First-principles data

r²SCAN predicts that a neutral Br monovacancy in MnRb₄Br₆ (space group R3̄c, #167) (44-atom cell) has a net spin moment of the cell of 19 μB and a largest spin moment on one atom of 4.636 μB. HSE06+D3(BJ) gives Cd substituting for Pu in PuBr3 (space group Cmcm) (1 in 6) a net spin moment of the cell of 24 μB and a largest spin moment on one atom of 4.757 μB. HSE06 predicts that the (010) NiCo₄ surface (space group Immm, #71) (5.2 Å film) (remark: doubtful: the cells may be in different spin or electronic states, so their differences needn't come from the stated change) has a work function of 4.3 eV. LDA gives a neutral Ta monovacancy in Sn₂TaS₂Se₄ (space group P3m1, #156) (36-atom cell) a density of states within about 0.4 eV of the Fermi level of 0.266 states/eV per atom. HISS+SOC predicts that the (100) surface of SrLaSi4 (space group I-4m2) (8.7 Å film) has a work function of 3.3 eV. PBEsol+DMFT predicts that CrAlZr₆O₂ (space group Amm2, #38) has a calculated band gap of 0.0 eV. r2SCAN+SOC predicts that a neutral Pd monovacancy (site 2 of 5) in ZnPd₁₄Sc (space group P4/mmm, #123) (32-atom cell) has a density of states within about 0.4 eV of the Fermi level of 1.006 states/eV per atom. PET-OMat-S (machine-learned potential) predicts that NbTa₁₁Se₄₈I₄ (space group P2, #3) has a volume of 29 Å³ per atom. LAK predicts that the (010) Sn₂Pb₂MgSe₅ surface (space group Imm2, #44) (12.0 Å film) has an electron affinity of 3.2 eV. HSE06 predicts that SnCdPb₂Te₄ (space group P4/mmm, #123) (remark: doubtful) has a density of states within about 0.4 eV of the Fermi level of 0.171 states/eV per atom. GGA-PBEsol predicts that YCo2Si2 (space group I4/mmm) has a density of states within about 0.4 eV of the Fermi level of 0.598 states/eV per atom. GGA-PBEsol gives the (101) Ga₄ZnMn₅ surface (space group P4/mmm, #123) (7.9 Å film) a magnetic moment of 1.4 μB per atom. HSE06 predicts that the (010) MoW surface (space group Amm2, #38) (4.4 Å film) has a calculated band gap of 0.0 eV. r2SCAN+rVV10 gives a neutral Co monovacancy in Ni₅Pt₅Co₂ (space group C2/m, #12) (36-atom cell) a density of states within about 0.4 eV of the Fermi level of 0.931 states/eV per atom, a spin polarisation near the Fermi level of -61.24 %, a net spin moment of the cell of 29.14 μB and a largest spin moment on one atom of 2.256 μB. r2SCAN+rVV10 predicts that the (010) surface of Co2P2O7 (space group P21/c) (4.8 Å film) (remark: not the ground state) has a magnetic moment of 0.5 μB per atom. r²SCAN predicts that neutral antisite Mo on the Pd sublattice (5-fold site) in Pd₂MoGe₃ (space group Pmc2₁, #26) (24-atom cell) has a density of states within about 0.4 eV of the Fermi level of 0.395 states/eV per atom.